Simulation summary

Calculations on the magnesium nickel silicide Mg2NiSi (P6_3/mmc) with r²SCAN yield a heat of formation of -0.28 eV per atom.